{"formula": "α-quartz SiO2", "sg": "P3221", "case": "B on Si's site next to interstitial Cu, charge 0, atom: B with 4 O at 1.42 to 1.54 Å, part of the defect", "xc": "PBEsol ΔSCF on r²SCAN geometries", "remark": "such values missed their lab check, which had only other elements", "B 1s core-level binding energy shift relative to substitutional B on the Si site in charge state -1 [eV]": 1.32}
{"formula": "BN", "sg": "F-43m", "case": "(O_N + Si_B) complex, charge 0, atom: B with 3 N at 1.53 to 1.75 Å and 1 Si at 2.05 Å, 2.1 Å from the defect", "xc": "HSE06 ΔSCF on r²SCAN geometries", "remark": "such values missed their lab check, which had only other elements", "ΔBE(B 1s) vs. defect-free bulk [eV]": -2.03}
{"formula": "4H-SiC", "sg": "P63mc", "case": "B on C's site next to Be on Si's site, 4H polytype, charge -1, on the C site with 4 Si at 1.89 Å and the Si site with 4 C at 1.89 to 1.90 Å, atom: B with 3 Si at 1.92 Å and 1 Be at 2.49 Å, part of the defect", "xc": "r²SCAN ΔSCF", "remark": "such values missed their lab check, which had only other elements", "B 1s core-level binding energy shift relative to substitutional B on the Si site in charge state -1 [eV]": -2.04, "B 1s initial-state CLS vs. B_Si (q = -1) [eV]": -1.49, "final-state contribution to the B 1s core-level shift relative to B on the Si site in charge state -1 [eV]": -0.55}